Simulation summary

rhombohedral MnCr₂HfS₆ (space group R3) was studied in DFT-r2SCAN, where its effective density of states at the valence band edge at room temperature equals 2.1e+20 cm^-3, its splitting between the top valence band and the next same-spin band equals 0.00 eV and its separation of the valence-band edges of the two spin channels equals 0.51 eV.
Within DFT-r2SCAN, orthorhombic Zr₃Rh₂Ir (space group Cmmm) is found to have a CIELAB lightness L* of 69, a CIELAB red-green coordinate a* of 13, a yellowness (b*) of 6 and a CIELAB chroma of 14.
monoclinic Sr₂FePtO₆ (space group P2₁/c) was studied in r2SCAN+U, where its Fermi-level density of states equals 0.32 per eV per atom.
Within DFT-r2SCAN, triclinic Ca₃Cr₃N₅ (space group P1̄) is found to have a Fermi-level density of states of 0.23 per eV per atom.
Within r2SCAN+U+rVV10, monoclinic (NH₄)₂Mn₃(P₂O₇)₂·2H₂O (space group P2₁/c) is found to have a net magnetic moment μ of 0.14 μ_B/atom.
monoclinic Sr₅PtAu (space group P2₁/m) was studied in DFT-r2SCAN, where its 4d-projected local density of states at the Fermi level per eV per strontium atom equals 0.71, its 5d-projected local density of states at the Fermi level per eV per platinum atom equals 0.091 and its 5d-projected local density of states at the Fermi level per eV per gold atom equals 0.038.
AgF2 (space group Pbcn) was studied in r2SCAN+rVV10, where its electron DOS effective mass equals 13 m₀, its effective density of states at the conduction band edge at room temperature equals 1.2e+21 cm^-3, its splitting between the lowest CB and the next like-spin CB equals 0.00 eV, its hole mass equals 9.6 m₀, its hole DOS mass m_dh equals 16 m₀ and its effective density of states at the valence band edge at room temperature equals 1.6e+21 cm^-3.
KPbVBr6 (space group P-31c) was studied in r2SCAN+U+rVV10, where its net magnetic moment μ equals 0.22 μ_B/atom.
Within r2SCAN+rVV10, rhombohedral Ge₂SeS (space group R3m) is found to have a 4s-projected electron count per Ge site in the occupied bands of 1.8, a centre of gravity of the occupied Ge 4s states with respect to the top of the valence band of -7.41 eV, a 4p-projected electron count per Ge site in the occupied bands of 2.0, a 4p-projected electron count per Se site in the occupied bands of 4.2, a centre of gravity of the occupied Se 4p states with respect to the top of the valence band of -3.88 eV and a 3p-projected electron count per S site in the occupied bands of 4.4.
trigonal ScAlWO₆ (space group P3̄1c) was studied in DFT-r2SCAN, where its energy separation between the two highest valence bands equals 0.00 eV.
Within r2SCAN+U shifted to the HSE06 gap, CoPtTeO6 (space group P42nm) is found to have an ordinary refractive index at 589 nm of 2.71 and a refractive index n in the crystallographic c direction at λ = 589 nm of 2.95.
YMg4Rh (space group Pmma) was studied in DFT-r2SCAN, where its 4d-projected electron count per Y site in the occupied bands equals 2.4, its band center ε_4d − E_F of occupied Y states equals -1.47 eV, its 4d-projected electron count per Rh site in the occupied bands equals 8.9 and its band center ε_4d − E_F of occupied Rh states equals -2.33 eV.
Within DFT-r2SCAN, Ca2ZnAl7 (space group P4mm) is found to have an EFG V_zz (Zn) of -2.06 ×10²¹ V/m², a quadrupole asymmetry parameter for zinc of 0.00, a modulus of the zinc nuclear quadrupole coupling e²Qq/h of 6.08 MHz and a position of the highest-frequency peak in the zinc NQR spectrum of 1.83 MHz.
monoclinic C₁₅H₁₃NO (space group Cc) was studied in r2SCAN+rVV10, where its C11 equals 27.5 GPa, its C12 equals 5.8 GPa, its C13 equals 9.9 GPa, its C22 equals 25.6 GPa, its C23 equals 10.8 GPa and its C33 equals 14.7 GPa.
tetragonal HfIrPd₂ (space group P4/mmm) was studied in DFT-r2SCAN, where its interband imaginary permittivity ε″ at 3 eV equals 33 and its interband imaginary permittivity ε″ at 5 eV equals 11.
Cs2NdTbTe4 (space group P-3m1) was studied in r2SCAN+rVV10, where its electron DOS effective mass equals 1.2 m₀, its effective density of states at the conduction band edge at room temperature equals 3.5e+19 cm^-3, its CB1–CB2 separation equals 0.22 eV, its hole mass equals 0.68 m₀, its hole DOS mass m_dh equals 2.3 m₀ and its effective density of states at the valence band edge at room temperature equals 8.6e+19 cm^-3.